{"formula": "hafnium pyroarsenate", "sg": "No. 15", "xc": "r2SCAN meta-GGA", "magnetic moment per atom [Bohr magnetons per atom]": 0.0}
{"formula": "Mg₄Zn₂As₃N₉", "sg": "No. 36", "xc": "HSE06 hybrid DFT", "computed electronic band gap [eV]": 3.7}
{"formula": "KCa₂Ta₃O₁₀ (potassium calcium tantalum oxide)", "sg": "No. 14", "xc": "r2SCAN meta-GGA", "heat of formation [eV atom⁻¹]": -3.2}
{"formula": "PtZnGe", "sg": "F-43m", "case": "(110) surface", "xc": "r²SCAN+rVV10", "surface energy σ [J/m2]": 1.3}
{"formula": "TiFeGe2", "sg": "Pbam", "case": "(110) surface", "xc": "r2SCAN meta-GGA", "surface energy σ [J/m2]": 1.3}
{"formula": "Zr₂TaWC₄ (zirconium tantalum tungsten carbide)", "sg": "No. 194", "case": "(101̄2) slab", "xc": "r2SCAN meta-GGA", "remark": "perhaps lowered by a distortion", "surface energy σ [J/m2]": 2.5}
{"formula": "(211) gadolinium hafnate surface", "sg": "No. 227", "xc": "band alignment (HSE06, as a correction to r²SCAN)", "remark": "a learned potential puts a cut that couldn't be used 0.49 J/m² lower", "conduction-band discontinuity ΔEC with respect to GaAs (HSE06 hybrid functional) [eV]": 2.31, "HSE06 valence band offset (hole barrier) from GaAs [eV]": 1.33, "minimum carrier injection barrier from GaAs at the lowest-energy surface in HSE06 [eV]": 1.33}
{"formula": "Li₃Zn₂Be₂Al₃S₁₀", "sg": "No. 4", "xc": "r2SCAN meta-GGA", "conduction-band density of states effective mass [m_0]": 0.44, "hole DOS mass [m_0]": 1.91, "minimum energy separation to the next conduction band for states near the CBM [eV]": 0.33, "electron effective mass in the lightest direction [m_0]": 0.29, "effective electron mass mn* in the direction of largest mass [m_0]": 0.81, "magnitude of the exchange splitting of the conduction band edge [eV]": 0.00}
{"formula": "WNiP₂ (tungsten nickel phosphide)", "sg": "No. 194", "xc": "r2SCAN meta-GGA", "heat of formation [eV atom⁻¹]": -0.5}
{"formula": "Hf₉Hg₅C₈ (hafnium mercury carbide)", "sg": "No. 12", "xc": "r2SCAN meta-GGA", "elongation ratio of the Wulff shape": 1.01, "equilibrium crystal shape (ECS) flatness": 8.33, "relative area of the most exposed facet family in the Wulff construction [%]": 82, "Wulff-averaged surface energy [J/m2]": 0.62, "Wulff crystal sphericity": 0.47}
{"formula": "intermetallic CoNi₃Pt₂", "sg": "No. 12", "xc": "r2SCAN meta-GGA", "K0 [GPa]": 220}
{"formula": "LaRu2Si", "sg": "Cmcm", "case": "(010) surface", "xc": "RPBE", "remark": "on the La side of (010), next to La and Ru", "RPBE energy barrier for N₂ dissociation from the molecularly adsorbed state [eV]": 0.83, "RPBE transition-state energy for N₂ dissociation [eV]": 0.15, "RPBE dissociative adsorption energy of N₂ (adjacent fragments) [eV]": -0.99}
{"formula": "Sc4InGa", "sg": "P-6m2", "xc": "r2SCAN meta-GGA", "theoretical density [g cm⁻³]": 4.64, "energy above the convex hull of competing phases [meV/atom]": 22, "energy of cohesion [eV atom⁻¹]": 4.05, "DOS(EF) [per eV per atom]": 0.79}
{"formula": "MnFeCo2", "sg": "P4/mmm", "xc": "r2SCAN meta-GGA", "modulus of elasticity in shear [GPa]": 118, "Young's modulus E [GPa]": 293}
{"formula": "KAsS2", "sg": "R-3", "case": "P on S's site", "xc": "the study of a defect (r²SCAN+rVV10, against HSE06's band edges, with one trapped carrier's self-interaction removed)", "defect formation energy for a midgap Fermi level, minimized over the allowed atomic chemical potentials [eV]": 1.91}
{"formula": "NaBa2CoN3", "sg": "P21/m", "xc": "r2SCAN meta-GGA", "atomic volume [A^3/atom]": 22}